PET-MAD-S 1.6 (machine-learned potential) run on trigonal Hf3W3Zr2C4 (#156), biaxially strained by +2.4% in the (0001) plane finished: energy relative to the unstrained cell = 18.99 meV/atom, mean in-plane stress, positive in tension = 8.386 GPa